Computed values

monoclinic In3Ga3S2Te4 (space group Cm), sheet, 3L | DFT-LDA | electron affinity 4.24 eV
trigonal Ga4NP2Sb(11-20) surface (space group P3m1), d_slab = 7.6 Å | hybrid DFT (HSE06) | electron affinity 3.82 eV
rhombohedral Sn2Ge3SeTe4(11-20) surface (space group R3m), d_slab = 4.3 Å | DFT (PBEsol) | electron affinity 3.98 eV
hexagonal Sc4C2SSe(11-20) surface (space group P-6m2), d_slab = 8.6 Å | hybrid DFT (HSE06) | electron affinity 3.63 eV
monoclinic BaMoO4(100) surface (space group P2_1/m), d_slab = 13.8 Å | HISS+SOC | electron affinity 1.35 eV
HRhS2 (space group Pmn21), sheet, 2 layers | HSE06+D3 | electron affinity 4.50 eV
monoclinic W2STe3 (space group Pm), sheet, number of layers: 1 | rev-vdW-DF2 (remark: doubtful) | electron affinity 4.85 eV
2H-CdI2, sheet, 3L | DFT-LDA | electron affinity 4.01 eV
monoclinic InGa2As3(100) surface (space group C2), d_slab = 18.4 Å | hybrid DFT (HSE06) | electron affinity 3.96 eV
LaCrS3 (space group Pnma), (001) surface, 6.5 Å film | hybrid DFT (HSE06) | electron affinity 3.40 eV
rhombohedral InGaNAs(11-20) surface (space group R3m), d_slab = 5.6 Å | HISS | electron affinity 4.36 eV
rhombohedral Ba4SSe3(11-20) surface (space group R-3m), d_slab = 11.5 Å | DFT (PBEsol) | electron affinity 2.31 eV
orthorhombic Pd2Se3 (space group Cmcm), sheet, number of layers: 1 | DFT-LDA | electron affinity 4.54 eV
monoclinic Ag2HgGeSSe3(010) surface (space group Cm), d_slab = 4.1 Å | WC | electron affinity 3.70 eV
Sc4SnC2Se (space group P-6m2), (11-20) surface, 8.5 Å film | hybrid DFT (HSE06) | electron affinity 3.35 eV
TlHClBr (space group Cm), (010) surface, 15.0 Å film | DFT-LDA | electron affinity 3.00 eV